Calculated properties

| formula | symmetry | case | functional | remark | surface energy γ [J/m^2] |
|---|---|---|---|---|---|
| LiGeSi(11-20) | R3m, no. 160 | 11.6 Å thick film | PBE | - | 0.8 |
| osbornite (titanium mononitride) | - | (110) slab, 5.9 Å thick film | vdW-DF | doubtful: it includes the strain energy of another functional's geometry | 2.8 |
| GaAlNAs | P3m1 | (11-20) surface, 7.0 Å film | r2SCAN | - | 0.1 |
| In3Ga2As3Sb2(11-20) | R3m, no. 160 | 6.5 Å thick film | r2SCAN | - | 0.5 |
| C49 hafnium digermanide(001) | - | 7.4 Å thick film | r2SCAN | doubtful: it includes the strain energy of another functional's geometry | 1.2 |
| Ni4As3Bi(100) | Imm2, no. 44 | 7.3 Å thick film | r2SCAN | doubtful: it includes the strain energy of another functional's geometry | 0.7 |
| CuNi3 | Pm-3m | (111) surface, 8.1 Å film | r2SCAN | doubtful: it includes the strain energy of another functional's geometry | 2.0 |
| ordered AlAs0.75Sb0.25(11-20) | R3m, no. 160 | 10.4 Å thick film | PBE | - | 0.6 |